Compound  Symmetry  System  Functional  Remark  Formation energy E_f [eV]
MoS₃TaTe  Imm2, #44  neutral tantalum-on-molybdenum antisite, 24-atom supercell, referenced to the pure elements  DFT (r2SCAN)  doubtful: it includes the strain energy of another functional's geometry  -1.08
NiSb₂Ti₃Zr₃  P31m, #157  neutral vacant titanium site, 27-atom supercell, referenced to the pure elements  r²SCAN+rVV10  -  2.67
Ni₄YZn₈  C2/m, #12  neutral interstitial nitrogen atom, 26-atom supercell, referenced to the pure elements  r²SCAN+rVV10  doubtful: it includes the strain energy of another functional's geometry  0.01
Cu₁₁Sb₃  Pm, #6  neutral copper-on-antimony antisite (site 1 of 3), supercell size: 28 atoms, chemical potential limit: Cu-rich  DFT-PBEsol  -  0.28